Computed values

With r2SCAN+rVV10, we obtain for SrPa2Se6 in P-31m a calculated min. direct gap of 1.67 eV and a bandgap calculated with spin–orbit coupling (SOC) of 1.47 eV.

With r2SCAN+rVV10, we obtain for Cl9Cu2Rb3Sr in P-3m1 a calculated min. direct gap of 0.30 eV.

Calculations on F9K3MgV2 in P-3m1 with HSE06 yield a calculated min. direct gap of 4.04 eV.

Calculations on Ga2Se3 in C2/m with HSE06 yield a calculated min. direct gap of 2.02 eV and a bandgap calculated with spin–orbit coupling (SOC) of 1.96 eV. As measured, Ga2Se3 (α, sphalerite, F-43m) has a smallest direct gap of 2.1 eV. As measured, Ga2Se3 (β, Cc) has a band gap of 2.04 eV (77 K, indirect, electroabsorption).